* fluorinated m-HfO₂(-111) (18.3 F/nm²), one impact of a neutral 50 eV Ar atom, normal incidence at 0 K, aimed 0.1 Å off the highest Hf, the path missing an F 1.8 Å above the top by 0.54 Å and a top-level Hf by 0.10 Å: r2SCAN molecular dynamics (remark: not checked against measurements; the total energy wasn't well conserved; one trajectory, not a mean) kinetic energy of the scattered Ar 8.30 eV, fraction of incident energy retained by the reflected Ar 16.6 %, kinetic energy of the F ejected from the front 5.95 eV
* fluorinated anatase TiO₂ (101) with 5.2 terminal F per nm² plus 5.2 bridging F per nm², surface F atom (bonded to Ti, and to Mo of the adsorbate; level with the adsorbate-free surface's top heavy atom) beside reacted MoO2Cl2 (turned into Cl2FMoO2 (with F from the slab, on F and Ti)), at a coverage of 0.86/nm²: r2SCAN+rVV10 (remark: other products may be lower) F–Ti bond length 1.85 angstrom, distance from surface F to the bonded Mo atom of the adsorbate 2.38 angstrom
* amorphous In-Ga oxide (In:Ga = 1:5), O atom (bonded to 3 Ga; 2.79 Å from the defect) at an O vacancy (charge +2; the missing O was bonded to 4 Ga; nearest metals Ga at 2.2 Å, Ga at 2.3 Å, Ga at 3.1 Å, Ga at 3.1 Å and Ga at 3.1 Å): DFT (r2SCAN) (remark: such values missed their lab check; a learned potential made the glass; includes a lasting rearrangement of the glass) ¹⁷O NMR quadrupolar coupling parameter C_Q 6.71 MHz, electric field gradient asymmetry parameter 0.31
* low-density a-InGaZnO₄ model with ρ = 5.24 g·cm⁻³, In atom (bonded to 5 O; 2.53 Å from the defect) at an O vacancy with one H 3.9 Å away (charge -1; as H on metal; the missing O was bonded to 2 In and 1 Ga; the metals nearest to the vacant site are In at 1.6 Å, In at 2.0 Å, In at 2.9 Å, In at 3.5 Å and Ga at 3.5 Å): HSE06 on r2SCAN geometries (remark: such values missed their lab check, which had only other elements; a learned potential made the glass; metals trap two of the electrons, and in HSE06 such forms are almost never as stable as charge +1) ¹¹⁵In nuclear quadrupole coupling constant (C_Q) -160 MHz
* a-InGaZnO (In:Ga:Zn = 2:1:3), O atom (bonded to 1 In, 1 Ga and 1 Zn; 3.96 Å from the defect) at interstitial H (charge +1; as a hydroxyl; nearest metals Zn at 2.4 Å, Zn at 2.5 Å, Zn at 2.6 Å, Ga at 2.9 Å and Zn at 3.2 Å): HSE06 on r2SCAN geometries (remark: such values missed their lab check; a learned potential made the glass; includes a lasting rearrangement of the glass) ¹⁷O NMR quadrupolar coupling parameter C_Q 6.19 MHz
* reaction of adsorbed Al(CH₃)₂ with adsorbed RhCl(CO)₂ to form adsorbed Al(CH₃)₂Cl and Rh(CO)₂ on Rh(100): harmonic transition-state theory on rev-vdW-DF2 (remark: this method missed its lab check on barriers) base-10 logarithm of the per-site forward rate constant in s⁻¹ at 200 °C and unit coverages 7.8, base-10 logarithm of the per-site forward rate constant in s⁻¹ at 300 °C and unit coverages 8.5, base-10 logarithm of the per-site forward rate constant in s⁻¹ at 400 °C and unit coverages 8.9, log10 kb (s⁻¹ per site, unit coverages) at 300 °C 6.9
* Ni₂Al₃ (P-3m1, trigonal), W_{Ni} defect: RPBE on r2SCAN geometries (remark: not checked against measurements) defect formation energy of dissolved W, chemical potentials fixed by bulk W and bulk Ni 3.51 eV
* zinc-blende GaP (F-43m), Cd on Ga's site next to O on P's site, charge -1, spin 1/2, about C3v symmetry, nucleus: Ga with 1 O at 2.05 Å and 3 P at 2.38 to 2.40 Å, with the most spin, mean of 3 alike: DD-PBE0 on HSE06 geometries (remark: this charge is never the stable one; probably depends on the cell's size; the isotropic part lacks core polarization) isotropic hyperfine parameter a(⁶⁹Ga) 629 MHz, Ga-69 dipolar hyperfine constant A_dip (A∥ = A_iso + 2A_dip) 16.9 MHz